V_O defect in the interface region of a-HfO<sub>2</sub> on a-Al<sub>2</sub>O<sub>3</sub>, distance from interface 1 into the amorphous Al<sub>2</sub>O<sub>3</sub>: 5.0 Å / HISS (remark: one site in one model; shallow levels aren't counted; includes a wider rearrangement of the stack; a lower state of another sort isn't counted; a lower structure may be missing) / thermodynamically stable charge state with E<sub>F</sub> at the valence band maximum of amorphous HfO<sub>2</sub> 2 e / thermodynamically stable charge state for E<sub>F</sub> at the a-HfO<sub>2</sub> CBM 0.00 e